MoO2Br2* + H* → MoO2Br* + HBr* step on the (321) surface of Mo
functional: optB88-vdW//rev-vdW-DF2
remark: this method puts whole depositions too far uphill
reaction energy (each species adsorbed separately): 2.15 eV

a-HfO2 with an OH site density of 6.7 sites/nm², reaction O-H* + HfCp(NMe2)3 → O-Hf(C5H5)(NMe2)2* + HNMe2 (HfCp(NMe2)3 = (cyclopentadienyl)tris(dimethylamido)hafnium) at a full inhibitor layer of 3-hexyne (bound by hexyne + H* → C6H11*; 2.5 per nm²), less one molecule per cell,, 1.19 nm² of surface per supercell
functional: rev-vdW-DF2//r2SCAN+rVV10
remark: not checked against measurements; a spectator ligand has slipped on or left its metal; one patch of a glass that a learned potential made
reaction energy (from the separated reactants to the adsorbed products): -0.68 eV

*CH3CH2CH → *CH3CH2C + *H over Ru(10-11)
functional: r2SCAN+rVV10//rev-vdW-DF2
remark: not checked against measurements
reaction energy (each species adsorbed separately): -1.04 eV

dissociative splitting of P2(ads) to 2 P(ads) over Al-terminated Al3Ti (110)
functional: RPBE//rev-vdW-DF2
remark: not checked against measurements
reaction energy (each species adsorbed separately): 0.20 eV

a-SiO2 with an OH site density of 4.1 sites/nm², reaction O-H* + HfCp2Cl2 → O-Hf(C5H5)Cl2* + CpH (HfCp2Cl2 = dichlorobis(cyclopentadienyl)hafnium) at a full inhibitor layer of acetic acid (bound by AcOH + OH* → C2H3O2* + H2O; 3.4 per nm²), 1.45 nm² of surface per supercell
functional: rev-vdW-DF2//r2SCAN+rVV10
remark: not checked against measurements; one patch of a glass that a learned potential made; the slab has a lower form
reaction energy (from the separated reactants to the separated products): -0.14 eV

*CH3CH2OH → *CH3CHOH + *H over Ir(111)
functional: RPBE//rev-vdW-DF2
remark: not checked against measurements
reaction energy (each species adsorbed separately): 0.00 eV

*Al(C2H5)3Br → *Al(C2H5)3 + *Br on Al3Ta(110) (Al-terminated)
functional: optB88-vdW//rev-vdW-DF2
remark: this method puts whole depositions too far uphill
reaction energy (each species adsorbed separately): -0.21 eV

a-Al2O3 with an OH site density of 7.2 sites/nm², reaction PhPO3H2 → C6H6O3P* + H* (by O-H scission; PhPO3H2 = phenylphosphonic acid), 1.11 nm² of surface per supercell
functional: optB88-vdW//r2SCAN+rVV10
remark: not checked against measurements; one patch of a glass that a learned potential made; other bonds change too; the slab has a lower form
reaction energy (from the separated reactants to the adsorbed products, with the surface annealed): -2.49 eV

bare platinum(111), reaction HfCl4 → HfCl3* + Cl* at a full inhibitor layer of ethanol (bound by EtOH → C2H5O* + ½ H2; 4.2 per nm²), less one molecule per cell,, 1.67 nm² of surface per supercell
functional: optB88-vdW//r2SCAN+rVV10
remark: not checked against measurements; the inhibitors move aside, over an unknown barrier
reaction energy (from the separated reactants to the adsorbed products): -0.86 eV

the reaction Mo(NH2)(CO)3* → Mo(NH2)(CO)2* + CO* on Mo/N-terminated β-Mo2N(001)
functional: optB88-vdW//rev-vdW-DF2
remark: this method puts whole depositions too far uphill; the surface itself rearranges
reaction energy (each species adsorbed separately): -0.65 eV

bare copper(111), reaction HfCl4 → HfCl3* + Cl* at a full inhibitor layer of 1,2,4-triazole (bound by triazole → C2H2N3* + ½ H2; 5.4 per nm²), 1.48 nm² of surface per supercell
functional: r2SCAN+rVV10
remark: not checked against measurements; the inhibitors move aside, over an unknown barrier
reaction energy (from the separated reactants to the adsorbed products): -1.92 eV

elementary step Ta(CH3)3(ad) → Ta(CH3)2(ad) + CH3(ad) on ε-TaN(10-11) terminated by N atoms
functional: RPBE//rev-vdW-DF2
remark: this method puts whole depositions too far uphill
reaction energy (each species adsorbed separately): -0.53 eV